When a Hf atom (bonded to 4 Br, and to 2 O of the surface) of intact adsorbed HfBr4 on am-HfO2 with a surface OH concentration of 6.7 per nm² (surface coverage 0.84 nm⁻²) is calculated with r2SCAN on r2SCAN+rVV10 geometries (remark: one small patch, and a learned potential made the glass), the Bader charge of Hf (ground state) is 2.41 e, the Bader charge of Hf (with the core hole, counting its charge) is 2.37 e and the adsorbate's gain of Bader electrons with the core hole (which overstates the charge transfer) is 0.27.